Simulation summary

Compound	Case	Functional	Remark	Log10 of the prefactor of the reaction from the adsorbed state in s⁻¹ (250 °C)	Log10 of the rate constant of the reaction from the adsorbed state in s⁻¹ (250 °C)
amorphous HfO2 with 6.7 OH per nm²	reaction O-[C3H9Si]* + Hf(NO3)4 → O-Hf(NO3)3* + [C3H9Si]NO3 at a full inhibitor layer of (dimethylamino)trimethylsilane (bound by SiMe3(NMe2) + H* → SiC3H9* + C2H7N; 2.5 per nm²), less one molecule per cell,, 1.19 nm² cell, gas at 10 Pa	transition-state theory on r2SCAN+rVV10	not checked against measurements; one patch of a glass that a learned potential made; with estimated vibrations	13.1	-6.8
clean (0001) surface of ruthenium	reaction MeSO3H → CH3O3S* + H* (by C-H scission; MeSO3H = methanesulfonic acid), 1.01 nm² cell, gas at 10 Pa	transition-state theory on r2SCAN+rVV10	this method missed its lab check on sticking probabilities; a lower, reacted state exists; with estimated vibrations	12.8	8.2
clean (110) surface of tungsten	reaction Mo(NMe2)4 → Mo(NMe2)3* + NMe2* (Mo(NMe2)4 = tetrakis(dimethylamido)molybdenum) at a full inhibitor layer of butanethiol (bound by BuSH → C4H9S* + ½ H2; 6.1 per nm²), 1.48 nm² cell, gas at 10 Pa	transition-state theory on r2SCAN+rVV10	not checked against measurements; a surface atom is drawn up, over an unknown barrier; from a constrained structure, not a true saddle; with estimated vibrations	8.6	-76.1
bare Cu(111)	reaction [C6H5S]* + Ru(tmm)(CO)3 → [C6H5S]Ru(tmm)(CO)2* + CO (Ru(tmm)(CO)3 = tricarbonyl(trimethylenemethane)ruthenium) at a full inhibitor layer of benzenethiol (bound by PhSH → C6H5S* + ½ H2; 5.4 per nm²), less one molecule per cell,, 1.48 nm² cell, gas at 10 Pa	transition-state theory on r2SCAN+rVV10	not checked against measurements; a lower path may exist; from a constrained structure, not a true saddle; with estimated vibrations	12.6	-30.8